Simulation summary

Al8 Cu8 Mg1 S32 Zn15 (I-4); B3LYP; net spin moment: 0.00 μ_B/atom
N2 O1 Zr8 (C2/m), (100) facet; r²SCAN; specific surface energy: 1.88 J m⁻²
Hf2CoSi2 (hafnium cobalt silicide) (C2/m), (11-2) facet; r²SCAN; specific surface energy: 2.29 J m⁻²
SrRh2SnSb (strontium rhodium tin antimonide) (P4/nmm); r²SCAN (remark: the magnetic order is undecided); net spin moment: 0.00 μ_B/atom
HoFeC2 (holmium iron carbide) (Amm2), (111) facet; RPA, on RPBE's structures; CO adsorption energy E_ads calculated within the random-phase approximation (RPA): -1.99 eV
Mo3Al2Si4 (molybdenum aluminum silicide) (C2); PBEsol; E_form: -0.51 eV/atom
LaNi2In (Pmma), (001) surface; RPA, on RPBE's structures; CO adsorption energy E_ads calculated within the random-phase approximation (RPA): -0.28 eV
intermetallic Co8Pt (I4/mmm); r2SCAN+rVV10; modulus of elasticity in shear: 106 GPa; modulus of elasticity: 271 GPa